Simulation summary

Q: What does rev-vdW-DF2 give for the elementary step CH3CH(CH3)OH* → CH3CH(CH3)O* + H* on PF3-covered Rh(111) with 3.0 preadsorbed PF3 per nm² (1.01 nm² of surface per periodic cell) (remark: this method missed its lab check on clean surfaces' barriers; any barrier to entering the layer is left out)?
A: The transition-state energy relative to the gas-phase reactant is -0.12 eV.

Q: What does rev-vdW-DF2 give for the bond-breaking step (CH3)2NNH2* → N(CH3)2* + NH2* on Mo(110) with a pre-adsorbed (EtCp) layer of 2.3 nm⁻² (1.75 nm² of surface per periodic cell) (remark: this method missed its lab check on clean surfaces' barriers; any barrier to entering the layer is left out)?
A: The transition-state energy relative to the gas-phase reactant is -0.48 eV.